Computed values

Formula  Symmetry  Case  Method  Density of electronic states g(E) within roughly 0.4 eV on either side of the Fermi level [states/eV per atom]
Mg2Y3  P4/mmm  neutral Y-on-Mg antisite (site 1 of 2), 40-atom cell  PBEsol  1.239